Calculated properties

[PBE+rVV10L] 2H-SiC [P63mc], (10-10) surface, 10.7 Å film, hydrogen-capped (remark: doubtful: it includes the strain energy of another functional's geometry): γ (relative to bulk and molecular H₂) = 0.156 J/m2
[MACE-MPA-0 (machine-learned potential)] Sn₂PbS₂Se [No. 63]: volume per atom = 26.8 Å³/atom